Calculations on the Pb_Zr defect in Ruddlesden-Popper Ba₂O₄Zr in I4/mmm (1 in 5) with PBEsol yield an energy of substitution of 7.74 eV.
Calculations on the Zn_Cd defect in ordered Mg₀.₅Cd₀.₅Se in Pmc2₁ (1 in 8) with r2SCAN yield an energy of substitution of -0.07 eV.